When an O atom (neighbours Ga at 1.85 Å (which has 4 O), Ga at 1.87 Å (4 O), Ga at 1.88 Å (3 O); 3.3 Å from the defect) at an O vacancy holding one H (charge 0; as H on metal; the missing O was bonded to 3 Ga; nearest metals Ga at 1.7 Å, Ga at 1.7 Å, Ga at 2.0 Å, Ga at 3.3 Å and Zn at 3.4 Å) in amorphous Ga-Zn oxide (Ga:Zn = 2:1) is calculated with r²SCAN (remark: not checked against measurements; a learned potential made the glass; this form is never the stable one in HSE06), the isotropic ¹⁷O hyperfine constant a$_{iso}$ is -50.5 MHz, the ¹⁷O hyperfine tensor eigenvalue closest to zero is -44.9 MHz, the intermediate-magnitude principal value of the ¹⁷O hyperfine tensor is -45.2 MHz and the largest-magnitude principal value of the ¹⁷O hyperfine tensor is -61.5 MHz. We ran DD-r2SCAN on a lanthanum atom occupying a hafnium lattice site ($\mathrm{La_{Hf}}$) in monoclinic HfO$_{2}$ (space group P2$_{1}$/c, monoclinic) (net spin 3 μB at charge +2 and 2 μB at charge +1) (remark: the same atoms are lower as another defect; from an extrapolated curve; such values missed their lab check) and found that its relaxation energy in charge state +2, from the equilibrium geometry of charge state +1 is 1.11 eV and its Huang-Rhys parameter for charge state +2, from the relaxed geometry of charge state +1 is 36. We ran RPBE//r2SCAN+rVV10 on the reaction HF(g) → HF(surface, split or whole) on initially bare (110)-oriented InP after a surface uptake of 8.2 × 10¹⁴ HF/cm² (1.47 nm² cell) (remark: r2SCAN+rVV10 missed its lab check on metals; a rebuilt layer, which a real surface needn't reach) and found that its mean differential reaction energy over the range from zero to this coverage is -0.57 eV and its average ΔE of reaction over the coverage range from 6.1 per nm² to the present coverage is -0.54 eV. We ran HSE06 on r2SCAN geometries on an O atom (bonded to 3 In and 1 Ga; 3.06 Å from the defect) at an O vacancy holding two H (charge +2; as one H on metal and a hydroxyl; the missing O was bonded to 2 In, 1 Ga and 1 Zn; nearest metals Ga at 1.7 Å, Zn at 2.2 Å, In at 2.3 Å, In at 2.3 Å and In at 3.7 Å) in InGaZnO$_{4}$ quenched into the amorphous state at 270 K ps⁻¹ (remark: such values missed their lab check; a learned potential made the glass) and found that its nuclear quadrupole coupling constant C_Q of ¹⁷O is 2.34 MHz. When the aqueous equilibrium [Ga(H2O)6]³⁺ + C2H4O7P2⁴⁻ ⇌ [Ga(C2H5O7P2)(OH)(H2O)2]⁻ + 3 H2O (ligand, in any protonation state: 1-hydroxyethane-1,1-diphosphonate) is calculated with ωB97M-V/C-PCM//B3LYP-D4 with no outer waters (remark: the same calculation in ωB97M-V/SMD missed its lab check), the log10 of the association constant at 25 °C is 82.5. We ran one-shot HSE06 on r2SCAN+rVV10 orbitals and geometries on a free-standing (100) film of 7 cation layers cut from body-centred tetragonal (P42/mnm) AlN (indexed on a 5.3 × 5.3 × 3.1 Å cell, bare) (remark: not checked against measurements; the k-mesh can miss a band edge) and found that its IP (average of both sides) is 6.42 eV, its electron affinity E$_{vac}$ − E$_{C}$ (avg. of both sides) is 1.96 eV and its calculated band gap (counting any surface states) is 4.5 eV. We ran HSE06-D3(BJ)//r2SCAN+rVV10 with a ωB97M-V cluster correction on the reaction N-H* + WCl5 → N-WCl4* + HCl (first ligand exchange) on β-Si$_{3}$N$_{4}$(0001), surface coverage 6.0 NH$_{2}$ nm⁻² and 6.0 NH nm⁻² (1.50 nm² cell) (remark: not checked against measurements; includes a rearrangement after desorption; other bonds change too) and found that its product desorption energy is -0.89 eV. We ran transition-state theory on r2SCAN+rVV10 on the reaction [C4H9S]* + Mo(NtBu)2(NMe2)2 → NMe2* + [C4H9S]Mo(NtBu)2(NMe2) (Mo(NtBu)2(NMe2)2 = bis(tert-butylimido)bis(dimethylamido)molybdenum) at a full inhibitor layer of butanethiol (bound by BuSH → C4H9S* + ½ H2; 5.6 per nm²), less one molecule per cell, on bare TiN(100) (1.78 nm² cell, gas at 10 Pa) (remark: not checked against measurements; from a constrained structure, not a true saddle; its electronic state is in doubt; the final products' energy is unknown; the reference layer relaxed to a lower form; with estimated vibrations) and found that its log10 of net reaction events per site per second at 150 °C, disregarding competing reactions is -67.1, its log10 of net reaction events per site per second at 250 °C, disregarding competing reactions is -55.7 and its log10 of net reaction events per site per second at 350 °C, disregarding competing reactions is -47.9. We ran PBE0-D3(BJ)//ωB97X-D3(BJ) on gaseous HfH2Cl⁻ (singlet, anion of: chlorodihydridohafnium) and found that its relative electronic energy of the triplet (singlet = 0) is 0.11 eV. We ran PBE0-D3(BJ)//ωB97X-D3(BJ) on the gas-phase dissociative ionization e⁻ + Ta(SiCl3)Cl4 → Ta(SiCl3)Cl3⁺ (rearranged) + Cl + 2 e⁻ (remark: not checked against measurements) and found that its minimum energy thermochemically required for the reaction at 0 K is 10.98 eV. We ran a collision-limit estimate on r2SCAN-D4//PBE0-D3(BJ) on the gas-phase reaction Zn(CF3)Cl → Zn(CF3) + Cl (remark: not checked against measurements) and found that its upper-bound log10 k(p→∞) at 200 °C, with k in s⁻¹ is -31.0, its upper-bound log10 k(p→∞) at 300 °C, with k in s⁻¹ is -22.6 and its upper-bound log10 k(p→∞) at 400 °C, with k in s⁻¹ is -16.7. We ran optB88-vdW//rev-vdW-DF2 on the reaction SiH2Br2* → SiHBr2* + H* on Mo(111) (remark: the same calculation in rev-vdW-DF2 missed its lab check; it probably has a faster way to split; the saddle is mainly another motion than the bond's breaking; further bonds break past the saddle) and found that its reaction barrier measured from the adsorbed reactant is 0.03 eV and its transition-state level on the energy profile, with the gas-phase reactant as zero is -0.91 eV. When a surface Ru atom (bonded to 9 Ru, and to 2 C of the adsorbate; 0.3 Å above the adsorbate-free surface's top heavy atom) beside reacted W(CO)6 (split into C5O5W (on Ru) and CO (on Ru)) on uncovered (0001) face of ruthenium (coverage 0.99 per nm²) is calculated with RPBE ΔSCF on r2SCAN+rVV10 geometries (remark: its lab check passed, but had no case like this; other products may be lower), the Ru 3d5/2 core-level binding energy (CLBE, Fermi-level reference, aligned to one measured peak) is 279.75 eV and the ΔE$_{B}$(Ru 3d5/2) relative to the substrate line is -0.25 eV. We ran r2SCAN-D4//ωB97X-D3(BJ) on the gas-phase dissociative ionization e⁻ + InMe3(NMe3) → InMe3 + NMe3⁺ + 2 e⁻ (remark: not checked against measurements) and found that its minimum energy thermochemically required for the reaction at 0 K is 8.28 eV. We ran ωB97X-D3(BJ) on the gas-phase insertion reaction of SiH$_{2}$ with SiHCl$_{3}$ giving SiH$_{3}$SiCl$_{3}$ and found that its ΔS of reaction at 1 bar and 298 K is -149.5 J/(mol K) and its ΔZPE of reaction is 12.8 kJ mol⁻¹. We ran HSE06 on r2SCAN+rVV10 geometries on polar orthorhombic (Pca21) Hf0.5Zr0.5O2 with Al on 3.12% of the cation sites and F on 1.56% of the anion sites (stress-free, one quasi-random Zr16Hf15AlO63F cell, uniform polarization reversal with oxygen crossing the cation planes, through Pbcm) and found that its calculated band gap (at the transition state) is 5.7 eV. We ran HISS on an O vacancy near the interface of a-Al$_{2}$O$_{3}$ on In$_{2}$O$_{3}$(001) in the bixbyite (Ia-3) structure (2.4 Å into the bixbyite In2O3 from interface 1) (remark: one site in one model; shallow levels aren't counted) and found that its thermodynamically stable charge state q at E$_{F}$ = E$_{v}$ of bixbyite In$_{2}$O$_{3}$ is 2 e and its charge state of lowest formation energy with E$_{F}$ at the CBM of In$_{2}$O$_{3}$ in the bixbyite structure is 0.00 e. We ran ωB97M-V//ωB97X-D3(BJ) on gaseous IrFCl3⁺ (cation of: trichlorofluoroiridium) and found that its lowest-energy spin multiplicity is 1. When vacancy-mediated tin diffusion on the iridium sublattice in fcc Ir (space group Fm$\bar{3}$m, cubic) (path: the lowest for long-range travel) is calculated with RPBE (remark: the same calculation in PBEsol missed its lab check), the migration volume (positive if pressure raises the barrier) is 3.5 Å3, the dE_m/dε for in-plane biaxial strain, (111) plane (ε > 0 in tension, min. over orientations) is -142 meV/%, the rate of change of the diffusion barrier with equibiaxial tensile strain in the (111) plane, highest value over orientations is -88 meV/%, the minimum strain derivative of the migration barrier over orientations, uniaxial stress along [100] (tensile strain positive) is -161 meV/% and the max. dE_m/dε over orientations (uniaxial stress ∥ [100], tensile ε > 0) is 32 meV/%. When Ti(C$_{6}$H$_{6}$)$_{2}$(ads) → Ti(C$_{6}$H$_{6}$)(ads) + C$_{6}$H$_{6}$(ads) on C54-phase TiSi$_{2}$(111) with Si termination is calculated with r2SCAN+rVV10//rev-vdW-DF2 (remark: the same calculation in rev-vdW-DF2 missed its lab check; the saddle is mainly another motion than the bond's breaking), the reaction barrier measured from the adsorbed reactant is 0.65 eV and the transition-state level on the energy profile, with the gas-phase reactant as zero is -0.51 eV. When the gas-phase DEA channel InCl$_{3}$(py) + e⁻ → Cl⁻ + InCl$_{2}$(py) (py: pyridine) is calculated with r2SCAN-D4//ωB97X-D3(BJ) (remark: not checked against measurements), the minimum energy thermochemically required for the reaction at 0 K is 0.38 eV. When O-site N in amorphous In-Ga mixed oxide ([In]:[Ga] = 1:2) (at an O site originally bonded to Ga at 1.85 Å, In at 2.12 Å, In at 2.19 Å, Ga at 2.21 Å) is calculated with HISS (remark: a learned potential made the glass; not checked against measurements, and a related check on crystals missed; a single hole may be bound too weakly; one site in one model; a lower form of another sort isn't counted), the defect correlation energy U_eff is -3.10 eV. We ran HSE06-D3//r2SCAN+rVV10 on NH$_{2}$ on hydroxylated anatase TiO$_{2}$(001) with 4.7 terminal OH per nm² (coverage 0.78 per nm², intact) (remark: not checked against measurements; the real surface's reconstruction is left out) and found that its binding energy to the surface (negative if bound) is -0.62 eV. We ran PBEsol on the band of the antisymmetric C-H stretch of CH3 bonded to C (the lower in wavenumber of 2 such; 2 modes per cell) at the reacting site after the step O-H* + Hf(MeCp)2Me(OMe) → O-Hf(MeCp)2(OMe)* + CH4 on hydroxylated (101) face of α-cristobalite SiO$_{2}$ with 4.9 OH nm⁻² present as single silanols (1.6 nm² cell) (remark: the product may have lower forms) and found that its average length of the bonds undergoing the stretching vibration is 1.103 Å. We ran r²SCAN on wurtzite AlN with Ti on 4.17% of the cation sites and C on 4.17% of the anion sites (stress-free, one quasi-random Al46Ti2C2N46 cell, lowest unconstrained path found for polarization reversal in 48 formula units) (remark: not checked against measurements) and found that its ΔE$_{sw}$ (switching barrier) is 87.2 meV per formula unit. We ran r2SCAN+rVV10 on 4H-SiC(0001), with one H on each top Si atom, after adsorbing 8.1 H per nm² (0.98 nm² cell) (remark: a rebuilt layer, which a real surface needn't reach; on the hexagonally stacked one of this polytype's two terraces) and found that its mean Bader charge of added H bonded to 1 C is 0.02 e and its average H–C bond length of added H bonded to 1 C is 1.091 Å. We ran DD-PBE0 on HSE06 geometries on the complex formed by a carbon atom occupying an oxygen lattice site and a carbon atom occupying an oxygen lattice site ($\mathrm{C_{O}}$–$\mathrm{C_{O}}$) in monoclinic Ga$_{2}$O$_{3}$ (charge -1, spin 1/2, on the O site with 3 Ga at a mean 1.87 Å and the O site with 3 Ga at a mean 1.87 Å, about C2h symmetry, nucleus: Ga with 5 O at 1.96 to 2.25 Å and 1 C at 1.99 Å, 1.99 Å from the atom with the most spin, mean of 2 alike) (remark: the isotropic part lacks core polarization) and found that its ⁶⁹Ga isotropic hyperfine coupling is -88.8 MHz and its dipolar hyperfine coupling T(⁶⁹Ga) (A∥ = A$_{iso}$ + 2T) is 1.61 MHz. When CHC adsorbed on Al/Ir-terminated IrAl(110) (1.02 nm² cell) is calculated with r2SCAN+rVV10//rev-vdW-DF2 (remark: not checked against measurements), the adsorbate formation energy averaged over the layer, 1.0 nm⁻², with chemical potentials set by CH$_{4}$(g) and H$_{2}$(g) is 3.02 eV, the adsorbate formation energy averaged over the layer, 2.0 nm⁻², with chemical potentials set by CH$_{4}$(g) and H$_{2}$(g) is 3.09 eV, the adsorbate formation energy averaged over the layer, 2.9 nm⁻², with chemical potentials set by CH$_{4}$(g) and H$_{2}$(g) is 3.14 eV, the adsorbate formation energy averaged over the layer, 3.9 nm⁻², with chemical potentials set by CH$_{4}$(g) and H$_{2}$(g) is 3.23 eV, the adsorbate formation energy averaged over the layer, 4.9 nm⁻², with chemical potentials set by CH$_{4}$(g) and H$_{2}$(g) is 3.32 eV and the adsorbate formation energy averaged over the layer, 5.9 nm⁻², with chemical potentials set by CH$_{4}$(g) and H$_{2}$(g) is 3.38 eV. When nickel at a substitutional site ($\mathrm{Ni_{Si}}$) in Si-I (charge -1, spin 1/2, about Cs symmetry, nucleus: Si with 1 Ni at 2.23 Å and 3 Si at 2.31 to 2.40 Å, 2.23 Å from the atom with the most spin) is calculated with r2SCAN on HSE06 geometries (remark: not the lowest state that a search found; the ground state is unsure; the isotropic part lacks core polarization), the ²⁹Si a$_{iso}$ is 20.7 MHz and the b(²⁹Si) (A∥ = a + 2b) is 1.91 MHz. We ran HSE06 on r2SCAN geometries (VASP) on S on Ge's site at the extrinsic stacking fault on (111) in Ge (space group Fd-3m) (charge 0, relative to its site in the bulk) (remark: not checked against measurements; the reference site may not be converged; a lower structure may be missing) and found that its site energy ΔE in a cubic (ABC) stacking environment, 1.2 Å from the central plane of the planar defect is -0.174 eV and its segregation energy in a hexagonally stacked layer 2.0 Å from the fault centre is -0.363 eV. We ran ωB97M-V//ωB97X-D3(BJ) on the gas-phase dissociative electron attachment e⁻ + MeOCH2CH2OMe → CH2OMe⁻ (rearranged) + CH2OMe (parent molecule: 1,2-dimethoxyethane) (remark: not checked against measurements) and found that its minimum energy thermochemically required for the reaction at 0 K is 1.69 eV. We ran transition-state theory on r2SCAN+rVV10 on the reaction Si-O + HCl → Si-Cl + H-O of one molecule with one Si-O bond in phosphosilicate glass (PSG) with P:Si = 1:8 (Si$_{32}$P$_{4}$O$_{74}$ model) (at one 1.63 Å bond picked for a low transition state, with the attacked Si bonded to 4 O, and the leaving O to 2 Si at an angle of 127° to the bond) (remark: not checked against measurements; the glass is a bond-switching model; may be several orders of magnitude too high; rough, as the saddle's unstable mode wasn't resolved; no tunnelling or back reaction) and found that its log10 of the reaction rate constant k in s⁻¹ at 25 °C, starting from the molecular precursor state beside the bond is -4.2 and its log₁₀ k$_{eff}$ (effective rate per bond in s⁻¹, equilibrium with 1 bar gas, 25 °C) is -5.3.